strontium scandium oxide Sr3Sc2O6 (space group I4/mmm, No. 139), -1.2% biaxial strain in the (001) plane | DFT (LDA) | computed band gap Eg 2.42 eV